Computed values

[r2SCAN+rVV10] methyl-terminated OSG (SiCOH) with Me/Si ≈ 0.67 (Si27C18O45H54 cell), one triplet O2 molecule, energetically preferred site in one glass model, centered 3.13 Å from the nearest atom of the unperturbed network, closest approach O–H at 2.70 Å, guest at rest (remark: the glass is a bond-switching model; the search can miss sites where the gas takes an electron or reacts): maximum guest harmonic frequency in the frozen-host approximation = 1640 cm-1, 2nd highest harmonic frequency from the guest-only partial Hessian = 80 cm-1, 3rd highest harmonic eigenfrequency of the guest with the glass immobilised = 80 cm-1, rigid-host harmonic frequency ω of guest mode 4 (in descending order of frequency) = 60 cm-1, rigid-host harmonic frequency ω of guest mode 5 (in descending order of frequency) = 50 cm-1, rigid-host harmonic frequency ω of guest mode 6 (in descending order of frequency) = 40 cm-1
[r2SCAN molecular dynamics] monolayer of MoS2, one impact of a neutral 25 eV He atom, incident along the normal, on a line that passes 1.44 Å from S at the top and 1.89 Å from S at the top, slab at 0 K (remark: one trajectory, not a mean): distance of closest approach between the projectile and any Mo atom = 1.67 Å, distance of closest approach between the projectile and any S atom = 1.52 Å, maximum S recoil energy in the slab = 0.26 eV, maximum Mo recoil energy in the slab = 0.07 eV
[r2SCAN + T-matrix and Boltzmann transport] c-boron phosphide, Li interstitial, charge +1, defect conc. 1E20 cm-3, w/o free-carrier scattering (remark: this method missed its lab check on dopants that give free carriers): loss of lattice thermal conductivity (LTC) at 300 K = 22 %, 300 K thermal resistivity rise due to defects = 0.59 m K/kW
[harmonic transition-state theory on rev-vdW-DF2] the reaction CH3CC* → CH2CC* + H* on Cu(111) (remark: this method missed its lab check on barriers): log10(k1/s⁻¹), forward step, T = 200 °C = -1.0, log10(k1/s⁻¹), forward step, T = 300 °C = 1.3, log10(k1/s⁻¹), forward step, T = 400 °C = 2.9, log10 kb (s⁻¹ per site, unit coverages) at 300 °C = 7.6
[HSE06 on r2SCAN geometries] La_i in amorphous TiO2, q = +3, midgap Fermi level, mean over the most stable site in each supercell (remark: not checked against measurements; a learned potential made the glass): formation energy with μ_La set to the energy of an isolated La atom = -13.36 eV
[ωB97X-D3(BJ)] gas-phase reaction between MoO2Cl2 and HI yielding the addition product MoO(OH)Cl2I: Hirshfeld charge on Mo in the product = 0.82 e
[r2SCAN] Nb_i in amorphous WN, atom relaxed after insertion at the largest voids, unweighted mean over sites (remark: this method missed its lab check; a learned potential made the glass; single hops understate the barrier to diffusion): smallest single-jump activation barrier = 1.40 eV, saddle-point solution energy of the lowest-barrier hop vs. bulk Nb = 0.48 eV
[HSE06] rutile magnesium fluoride [P42/mnm], P interstitial (remark: a lower state may be missing; an unsure finite-size correction; the host's gap may be too narrow; this method missed its lab check): transition level (+5/+3) above Ev = 2.62 eV, transition level (+5/+3) below Ec = 6.85 eV
[ωB97M-V with measured sublimation enthalpies] the reaction Ru(acac)2(CO)2(g) + 2 SiH(CH3)3(g) → Ru(s) + 2 SiH3OC(CH3)(CHC(CH3)(O))(g) + 7/2 C2H4(g) + CO2(g), acac: acetylacetonate (remark: this method missed its lab check): heat of reaction at 298 K (ΔH) = 4.14 eV
[r2SCAN-D4//ωB97X-D3(BJ)] the gas-phase dissociative ionization e⁻ + InMe(NHMe) → In(NHMe) + CH3⁺ + 2 e⁻ (remark: not checked against measurements): thermochemical onset at 0 K = 10.94 eV
[RPBE] Si dangling bond (two Si and one O back bonds) near the interface of La-doped HfO2/SiO2/Si(001), 0.4 Å into the Si from interface 4, the lower (001) face of Si against SiO2, total charge 0, reaction: Si• + H2 → Si-H + H (remark: one path at one site in one model; the released atom ends up bonded, not free; the same calculation in HSE06 missed its lab check): IS energy referenced to the separated reactants, neutral dangling bond and gas-phase H2 = 0.11 eV, transition-state energy relative to the isolated neutral dangling bond and gas-phase H2 = 1.30 eV, final-state energy, EFS, with the bare neutral dangling bond and H2 in the gas phase as the energy zero = 0.02 eV, reaction energy from isolated reactants to isolated products = 1.07 eV
[r2SCAN+rVV10 with PBEsol's Born charges and ε∞] a (001) superlattice of rock-salt MgO and BeO, 1 and 1 cation planes in turn, stress-free, space group P21, pseudocubic axes a ≤ b, single domain at 0 K and fixed strain (remark: not checked against measurements; the rock-salt cell is probably only metastable; r2SCAN+rVV10 misses the rise in permittivity seen in real (Be,Mg)O films): directionally averaged static relative permittivity εr = 7.61, total (electronic + ionic) out-of-plane dielectric constant = 7.48, static dielectric constant along a = 8.18, static relative permittivity along the b axis = 7.16, static dielectric constant along c = 7.50
[optB88-vdW//rev-vdW-DF2] AlH2Cl on the Al-terminated (110) surface of Al3Ti (remark: the same calculation in rev-vdW-DF2 missed its lab check on binding energies): harmonic Gibbs free energy of adsorption at 10 Pa and 200 °C = -0.55 eV, harmonic Gibbs free energy of adsorption at 10 Pa and 300 °C = -0.29 eV, harmonic Gibbs free energy of adsorption at 10 Pa and 400 °C = -0.03 eV
[rev-vdW-DF2] WO2I2(a) → WOI2(a) + O(a) on the Si-terminated (112) face of the tetragonal polymorph of WSi2 (remark: this method missed its lab check; the surface itself rearranges; an earlier saddle may be higher; no saddle was found on the path): barrier along the proposed path, relative to the adsorbed reactant = 0.43 eV, apparent activation energy along the proposed path, relative to the reactant in the gas phase = -2.71 eV
[TASK] interstitial H near the interface of SiO2 on Si0.75Ge0.25(110) strained to Si, 0.6 Å into the Si0.75Ge0.25 from interface 2, bonded to 2 Si at charge +1, bonded to 1 Si at charge -1 (remark: one site in one model; the same calculation in HSE06 missed its lab check): Fermi level position above the Si0.75Ge0.25 VBM where the stable charge state changes between +1 and -1 = 0.20 eV
[r2SCAN+rVV10] EtSH adsorbed on bare monoclinic HfO2(001), molecularly adsorbed at 0.95 per nm² (remark: not checked against measurements; the surface is metastable, as it has a lower form; at best metastable, as a reacted form is lower in r2SCAN+rVV10): E_ads (negative for stable adsorption) = -1.28 eV